First-principles data

Calculations on ZrTiSi₄ (F222) with PBEsol yield a DOS near E_F (about ±0.4 eV) of 0.349 states/eV per atom.

Calculations on neutral interstitial carbon (Cᵢ) in Hf₄SiCN₂ (C2/m) (supercell of 24 atoms) with PBE yield a DOS near E_F (about ±0.4 eV) of 0.299 states/eV per atom.

Calculations on MnCoFe₅Ni (P4/mmm) with r²SCAN yield a DOS near E_F (about ±0.4 eV) of 0.604 states/eV per atom, a spin polarization ratio near the Fermi energy of -46.40 % and a largest local spin magnetic moment μ_spin of 2.996 μ_B.

With PBE, we obtain for silicon-site antimony (Sb(Si)) in Co₂ZrSi₂ (I4/mmm) (1 in every 10 substituted) a DOS near E_F (about ±0.4 eV) of 0.606 states/eV per atom.

With r²SCAN+D4, we obtain for barium-site lanthanum (La(Ba)) in Ba₃N (P6₃/mcm) (1 in every 18 substituted) a DOS near E_F (about ±0.4 eV) of 0.828 states/eV per atom.

With LDA, we obtain for nickel-site aluminum (Al(Ni)) (site 2 of 3) in CoNi₃Si₄ (Pm) (8.33% Al-doped, at a (100) biaxial strain of +2% (ordered structure's axes)) a DOS near E_F (about ±0.4 eV) of 0.326 states/eV per atom.

Calculations on Pb substituting for Ti (next to 4 C and 2 N) in Ti5C2N3 (C2/m) (1 in 15) with PBE yield a DOS near E_F (about ±0.4 eV) of 0.372 states/eV per atom.

Calculations on VSSe (P6₃mc) with LDA yield a DOS near E_F (about ±0.4 eV) of 0.646 states/eV per atom.